{"compound": "InGaZnO4 (amorphous, quench rate = 270 K/ps)", "system": "H atom (of a hydroxyl; nearest O at 0.967 and 2.49 Å; its O has Ga at 1.85 Å (which has 4 O), In at 2.21 Å (5 O)) at interstitial H (charge +1; as a hydroxyl; nearest metals Ga at 2.5 Å, In at 2.7 Å, Zn at 3.0 Å, In at 3.2 Å and Ga at 3.6 Å)", "method": "r2SCAN meta-GGA", "remark": "such values missed their lab check, which had only other elements; a learned potential made the glass", "²H C_Q [MHz]": 0.295, "quadrupolar asymmetry parameter η_Q": 0.07}